Simulation summary

Formula & Symmetry & Functional & E_form [eV atom⁻¹] \\
\hline
Na2PtSe2 & Cmc2_1, orthorhombic & HSE06+D3 & -0.97 \\